Calculated properties

FeCoB₂ (P2₁/m) by DFT (r2SCAN) -> volume 7.8 Å³ per atom
Rh₄Zn₃As (P4/mmm) by DFT-PBEsol -> volume 13.2 Å³ per atom
In2SnSe (I-42d) by hybrid DFT (HSE06) -> volume 33.1 Å³ per atom
Sc₂SnSe (R3̄m) by DFT (r2SCAN) -> volume 23.0 Å³ per atom
Mn₂P₅O₁₅ (P2/c) by r2SCAN+U -> volume 12.5 Å³ per atom
Cu2NiTeO6 (Ibca) by r2SCAN+U -> volume 10.9 Å³ per atom
Ta₃BeB₃ (Imm2) by DFT (r2SCAN) -> volume 10.6 Å³ per atom
Sn₂Te₃ (P3̄1m) by r2SCAN+rVV10 -> volume 38.1 Å³ per atom